Crystal; Space group; System; Functional; Remark; Surface energy [J/m2]
ordered Hf₁.₅Zr₀.₅Pd (110); P4mm, #99; slab thickness = 9.3 Å; PBEsol; -; 2.01
ordered In₀.₈Ga₀.₂P₀.₈As₀.₂ (100); I4̄m2, #119; slab thickness = 4.1 Å; HISS+SOC; doubtful: it includes the strain energy of another functional's geometry; 0.60
CsLaSTe (112̄0); R3m, #160; slab thickness = 4.5 Å; HSE06; -; 0.31
argutite (germania); -; (100)-oriented surface, slab thickness = 8.9 Å; rigid-ion Morse (force field); -; 2.10
HfGe; Fm-3m; (001) surface, 21.5 Å film; HSE06; doubtful: it includes the strain energy of another functional's geometry; 0.99
ordered In₀.₄Ga₀.₆Sb (100); I4̄m2, #119; slab thickness = 6.7 Å; PBEsol+D3; doubtful: it includes the strain energy of another functional's geometry; 0.69
Ag2S; P212121; (001) surface, 10.6 Å film; PET-OMAD-S (machine-learned potential); -; 0.41
CaMgLa2; P4/mmm; (110) surface, 14.1 Å film; LDA; doubtful: it includes the strain energy of another functional's geometry; 0.77
TaMn₂Co₃ (010); Cmmm, #65; slab thickness = 6.2 Å; r2SCAN; doubtful; 2.77
Sc₂TiRu₃Si₃ (010); Amm2, #38; slab thickness = 11.6 Å; HSE12; doubtful: it includes the strain energy of another functional's geometry; 2.47
Fr2Na3I5; C2/m; (010) surface, 4.9 Å film; PET-MAD-S 1.6 (machine-learned potential); -; 0.16
Y₃PtPd₂Sn₃ (101̄0); P6̄2m, #189; slab thickness = 12.9 Å; PBEsol; -; 1.43